Computed values

HSE06 hybrid DFT run on CdGePSb (I212121), constrained to the CdGePAs lattice finished: calculated smallest direct gap = 0.932 eV
B3PW91 run on wurtzite CdS, +1% uniaxial deformation along [0001] finished: calculated smallest direct gap = 2.482 eV; vs lab value: unstrained CdS (greenockite, P63mc): band gap 2.4 eV
HSE06 hybrid DFT run on ZnCdMgTe3 (P1) finished: calculated smallest direct gap = 2.372 eV
RS-DDH+SOC run on Hf2PbCaO6 (Imm2) finished: calculated smallest direct gap = 4.669 eV